First-principles data

MgCdZn4Te6 (Cm) / DFT-HSE06 / density ρ: 5.229 g/cc / mean nearest-neighbour (NN) spacing: 2.689 Å / lattice parameter a: 7.667 Å / length of lattice vector b: 13.29 Å / unit-cell parameter c: 7.255 Å / lattice parameter β (conventional cell): 90.02 °
In6AlP3As4 (R3m) / DFT-PBEsol / volume: 20.9 Å³/atom
triclinic C$_{4}$Br$_{4}$S$_{3}$ (P-1, triclinic) / PET-MAD-S 1.6+D3(BJ) (machine-learned potential) / wavenumber of the lowest-lying optical phonon at the Brillouin zone centre (negative if imaginary): 25.28 cm-1
MgGaAlS3Se (Cm) / DFT-PBEsol (remark: doubtful) / hole effective mass (harmonic mean over directions): 1.303 m_0
monoclinic SrWAs$_{3}$ (C2/m, monoclinic) / DFT-PBEsol / ΔE$_{f}$: -0.17 eV/atom
tetragonal Fe$_{6}$SnGe (P4/mmm, tetragonal) / DFT-PBEsol / ΔE$_{f}$: -0.03 eV/atom
rhombohedral In$_{6}$AlSb$_{7}$ (R3, rhombohedral) / DFT-PBEsol / volume: 33.8 Å³/atom
RbK₅As₂ (P3m1) / r²SCAN0 / theoretical smallest valence-to-conduction band gap at the same k-point: 1.523 eV